When a W atom occupying a Ga lattice site in zincblende gallium monoarsenide (in the growth that favours it most) is calculated with r2SCAN with HSE06 band edges, the formation energy with Fermi level at valence band top (charge +2) is 2.44 eV, the formation energy with Fermi level at valence band top (charge +1) is 1.99 eV, the formation energy with Fermi level at valence band top (charge 0) is 2.87 eV, the formation energy with Fermi level at valence band top (charge -1) is 4.09 eV and the formation energy with Fermi level at valence band top (charge -2) is 6.04 eV.

We ran r2SCAN+rVV10 on magnesium hexafluoroantimonate [C2] and found that its layer ionisation energy is 11.15 eV, its layer electron affinity is 5.56 eV, its layer thickness between outermost nuclei is 6.72 Å, its layer spacing in the crystal is 9.13 Å and its shortest contact between layers is 2.84 Å.